Computed values

Compound	Symmetry	Method	Elastic Debye temperature [K]
NbPt	P4/mmm, No. 123	BEEF-vdW	358.6